First-principles data

r2SCAN gives CaY2Co [C2/m] a resistivity times mean free path along worst axis of 57.0 ×10⁻¹⁶ Ω m². r2SCAN gives Ti6P2O [C2/m] a resistivity times mean free path along worst axis of 35.1 ×10⁻¹⁶ Ω m². r2SCAN gives SrRh6SiP3 [P-6m2] a resistivity times mean free path along worst axis of 20.7 ×10⁻¹⁶ Ω m². r2SCAN gives Cr2MnCo [Pmmm] a resistivity times mean free path along worst axis of 25.4 ×10⁻¹⁶ Ω m² and a spin polarisation of current of 49 %. r2SCAN predicts that V3B2 [P4/mbm] has a resistivity times mean free path along worst axis of 16.7 ×10⁻¹⁶ Ω m². r2SCAN predicts that ScZrZn2 [P4/mmm] has a resistivity times mean free path along worst axis of 19.8 ×10⁻¹⁶ Ω m² and a spin polarisation of current of -15 %. r2SCAN predicts that Ba4Sr3Ca2 [C2/m] has a resistivity times mean free path along worst axis of 80.8 ×10⁻¹⁶ Ω m². r2SCAN predicts that ZrFe2Al5 [Cmme] has a resistivity times mean free path along worst axis of 45.1 ×10⁻¹⁶ Ω m². r2SCAN+rVV10 predicts that Ca2YSe3 [P-3m1] has a resistivity times mean free path along worst axis of 125 ×10⁻¹⁶ Ω m². r2SCAN predicts that Sc4SnSbO [Cmcm] has a resistivity times mean free path along worst axis of 32.6 ×10⁻¹⁶ Ω m². r2SCAN predicts that YMg2Rh2 [P4/mbm] has a resistivity times mean free path along worst axis of 28.5 ×10⁻¹⁶ Ω m². r2SCAN predicts that ScPd8Ag2 [C2/m] has a resistivity times mean free path along worst axis of 20.8 ×10⁻¹⁶ Ω m².